First-principles data

* Y2MgRh5Si2 [P4/mbm]: r2SCAN plasma frequency 3.44 eV, rms Fermi velocity 5.85 ×10⁵ m/s, resistivity times mean free path 25.1 ×10⁻¹⁶ Ω m², lowest plasma frequency 1.77 eV, highest plasma frequency 5.41 eV, resistivity times mean free path along best axis 10.7 ×10⁻¹⁶ Ω m²